{"compound": "AlCr", "space_group": "Imma", "method": "DFT (r2SCAN)", "electronic density of states near the Fermi level (within about 0.2 eV) [states/eV per atom]": 0.833, "mean Fermi speed [10⁵ m/s]": 2.781}
{"compound": "Cr2Sc2CSi2", "space_group": "C2/m", "method": "DFT (PBEsol)", "electronic density of states near the Fermi level (within about 0.2 eV) [states/eV per atom]": 0.382, "Hill-averaged shear modulus GH [GPa]": 82.88, "polycrystalline Young's modulus (Hill) [GPa]": 211.4, "Hill-averaged Poisson ratio": 0.275, "vL (polycrystal) [km/s]": 7.726, "vt (polycrystal) [km/s]": 4.303}